Crystal & Space group & Case & Method & Result & expt. \\
\hline
Nb$_{3}$SeS$_{3}$ & Cm & - & r²SCAN+rVV10 & density ρ 5.90 g/cc; energy relative to competing phases 67 meV atom⁻¹; crystal binding energy relative to isolated atoms 5.79 eV/atom; N(E$_{F}$) 0.22 per eV per atom & - \\
Na$_{2}$AgSb & Cmcm & - & r²SCAN+rVV10 & modulus of rigidity 17 GPa; Young's modulus 43 GPa & - \\
Ca$_{2}$TeO$_{5}$ & Pnma & - & r²SCAN & net spin moment 0.00 Bohr magnetons per atom & - \\
Na$_{2}$Sr$_{5}$Ca$_{4}$Sn$_{3}$O$_{4}$(021) surface & Cmmm & - & r²SCAN+rVV10 & surface energy 0.86 J/m2 & - \\
LuRh$_{2}$B$_{2}$ & I4/mmm & - & r²SCAN & E$_{form}$ -0.74 eV/atom & - \\
Ca$_{2}$PtCuAs$_{2}$ & P$\bar{6}$m2 & - & HSE06 & density ρ 6.43 g/cc; energy relative to competing phases 25 meV atom⁻¹ & - \\
Zr$_{2}$N(100) surface & I4$_{1}$/amd & - & r²SCAN & E$_{vac}$ − E$_{F}$ 3.08 eV & - \\
Na$_{2}$Sn$_{3}$GeAs$_{4}$ & R3m & - & r²SCAN+rVV10 & net spin moment 0.00 Bohr magnetons per atom & - \\
Mo$_{3}$Pt$_{3}$C & C2/m & - & r²SCAN & density ρ 15.08 g/cc; energy relative to competing phases 102 meV atom⁻¹; crystal binding energy relative to isolated atoms 6.14 eV/atom; N(E$_{F}$) 0.58 per eV per atom & - \\
Mg$_{20}$PdZr$_{9}$O$_{40}$ & C2/m & - & PBE0 & atomic volume 12.8 Å³ per atom & - \\
Sr2YSc2O6 & I4/mmm & - & r²SCAN & modulus of rigidity 68 GPa; Young's modulus 174 GPa & - \\
Li2Zr3Sn3N & P63/mcm & (10-10) surface, slab: large & the study of adsorption in BEEF-vdW (on RPBE's structures) & BEEF-vdW error estimate for E$_{ads}$(H) 0.16 eV & - \\
Ni$_{2}$SnSb(11$\bar{2}$2) surface & P$\bar{6}$m2 & slab: large & RPBE & DFT-RPBE adsorption energy E$_{ads}$ of C 3.36 eV; CH$_{3}$ adsorption energy (RPBE) 0.77 eV; energy of adsorption of C minus that of CH$_{3}$ using the Hammer–Hansen–Nørskov revised PBE (RPBE) functional 2.59 eV & - \\
Nb2RuPt & P4/mmm & - & r²SCAN & modulus of rigidity 93 GPa; Young's modulus 248 GPa & - \\
ZrPdAu$_{2}$(001) surface & Pmmn & - & r²SCAN & surface energy 1.41 J/m2 & - \\
Li4Ca3AlPN6 & P2/m & - & r²SCAN & atomic volume 11.5 Å³ per atom & - \\
B$_{2}$TeO$_{6}$(001) surface & P$\bar{1}$ & - & r²SCAN+rVV10 & ionisation energy 8.63 eV & - \\
Cs$_{2}$PtGe$_{2}$ & Cmcm & - & r²SCAN+rVV10 & density ρ 5.46 g/cc; energy relative to competing phases 180 meV atom⁻¹; crystal binding energy relative to isolated atoms 3.37 eV/atom; N(E$_{F}$) 0.21 per eV per atom & - \\
MgTa2N4 & R-3 & - & r²SCAN & net spin moment 0.00 Bohr magnetons per atom & - \\
CsLa$_{2}$Y$_{2}$Te$_{5}$ & P6$_{3}$/mmc & - & r²SCAN+rVV10 & bulk modulus K 45 GPa & - \\
rhombohedral BN(11$\bar{2}$0) surface & - & - & r²SCAN+D4 & surface energy 4.04 J/m2 & - \\
T′-La$_{4}$Ni$_{3}$O$_{8}$ & - & - & r²SCAN+U & E$_{f}$(V_O) at the surface 3.98 eV & - \\
LaBO$_{3}$ & R$\bar{3}$c & - & r²SCAN & density ρ 4.69 g/cc; energy relative to competing phases 67 meV atom⁻¹; crystal binding energy relative to isolated atoms 7.00 eV/atom & LaBO3 (high-temperature monoclinic, P21/m): density 5.12 g/cm³ (X-ray density) \\
Ge15As8Te3Br & Pm-3n & - & r²SCAN+rVV10 & E$_{form}$ -0.01 eV/atom & - \\